methylated amorphous SiO<sub>2</sub> with 2.8 Si-CH<sub>3</sub>/nm² and 1.4 OH/nm² (model of SiOCH), tris(dimethylamino)silane adsorbed, A = 1.45 nm², P = 10 Pa by transition-state theory on optB88-vdW//r2SCAN+rVV10 (remark: not checked against measurements; one patch of a glass that a learned potential made; the slab may have a lower form) -> log10(equilibrium coverage) of the molecularly adsorbed species at 250 °C, as a fraction of sites and with reactions neglected -5.0